trigonal NaRhSe$_2$ (#164) by r2SCAN => volumetric mass density 5.77 g/cm^3, E$_{coh}$ 3.75 eV atom⁻¹
A15 V$_3$Au (#223) by PBEsol => volumetric mass density 10.45 g/cm^3, electronic DOS g(E$_F$) 1.90 per eV per atom
tetragonal CeMg$_2$Si$_2$ (#123) by r2SCAN => volumetric mass density 3.88 g/cm^3, energy relative to competing phases -12 meV per atom, E$_{coh}$ 3.83 eV atom⁻¹, electronic DOS g(E$_F$) 0.62 per eV per atom
tetragonal FeN (#131) by r2SCAN => volumetric mass density 5.62 g/cm^3, energy relative to competing phases 252 meV per atom, E$_{coh}$ 4.61 eV atom⁻¹, electronic DOS g(E$_F$) 0.47 per eV per atom
hexagonal UNi (#194) by r2SCAN => volumetric mass density 14.02 g/cm^3, energy relative to competing phases 270 meV per atom, E$_{coh}$ 5.08 eV atom⁻¹, electronic DOS g(E$_F$) 1.44 per eV per atom
orthorhombic ThPdSn (#62) by r2SCAN => volumetric mass density 10.66 g/cm^3, energy relative to competing phases 95 meV per atom, E$_{coh}$ 5.29 eV atom⁻¹, electronic DOS g(E$_F$) 0.44 per eV per atom
tetragonal MnRhSn (#129) by r2SCAN => volumetric mass density 8.41 g/cm^3, E$_{coh}$ 4.35 eV atom⁻¹, electronic DOS g(E$_F$) 0.344 per eV per atom
orthorhombic InBr (#63) by r2SCAN+rVV10 => volumetric mass density 5.20 g/cm^3, E$_{coh}$ 2.81 eV atom⁻¹; vs experimental value: density 4.96 g/cm³ (orthorhombic, 298 K)